Formula  Symmetry  Functional  Result
Gd2Ni2Cu  Immm  r2SCAN meta-GGA  ΔH_f -0.29 eV per atom
Rb₂Np₃IrO₁₂  P1  r²SCAN+U  5d-projected electron count per Ir site in the occupied bands 6.4; centre of gravity of the occupied Ir 5d states with respect to the top of the valence band -3.77 eV; 2p-projected electron count per O site in the occupied bands 4.6; centre of gravity of the occupied O 2p states with respect to the top of the valence band -3.69 eV
KMg₂MoF₈  C2/m  HSE06 hybrid DFT  theoretical band gap 4.42 eV
Sc₆P₂S  P2₁/c  r2SCAN meta-GGA  interband contribution to ε_2 at 3 eV 9.3; interband contribution to ε_2 at 5 eV 7.7
MgAu₄Zn₅  C2/m  r2SCAN meta-GGA  hyperbolic window width 0.00 eV; absorptive part ε_2 of the interband dielectric function averaged from 800 to 2500 nm 45
SrGa₂I₈  C2/m  r²SCAN+rVV10  conduction-band density-of-states effective mass 0.78 m_0; effective density of states in the conduction band at room temperature 1.7e+19 cm⁻³; spacing of the two lowest CBs 0.51 eV; effective mass of a hole (m*_h) 3.5 m_0; m_h* (DOS) 7.0 m_0; effective density of states in the valence band at room temperature 4.7e+20 cm⁻³
Ba₂Rh₅Ge₄  Fmmm  r2SCAN meta-GGA  stiffness coefficient c44 43.4 GPa; stiffness coefficient c55 73.0 GPa; stiffness coefficient c66 42.5 GPa
AgIn₅Te₈  F-43m  r²SCAN+rVV10  average Bader charge of Ag 0.16 e; average Bader charge of In 0.92 e; average Bader charge of Te -0.60 e